Within r²SCAN on HSE06 geometries, As on Si's site next to As on Si's site in alpha-quartz SiO2 in P3221 (charge +1, spin 1/2, about C1 symmetry, nucleus: O with 1 Si at 1.65 Å and 1 As at 1.78 Å, 1.78 Å from the atom with the most spin) (remark: this charge is never the stable one) is found to have a ¹⁷O quadrupolar coupling constant CQ of -6.25 MHz and a local spin population from Voronoi analysis of 0.225 electrons. Within r²SCAN on HSE06 geometries, a nearest-neighbor Si_Hf–N_O pair in monoclinic hafnia (charge +2, spin 1/2, on the O site with 3 Hf at a mean 2.08 Å, about C1 symmetry, nucleus: O with 3 Hf at 2.04 to 2.13 Å, 2.66 Å from the atom with the most spin) is found to have a ¹⁷O quadrupolar coupling constant CQ of 0.90 MHz and a local spin population from Voronoi analysis of 0.011 electrons.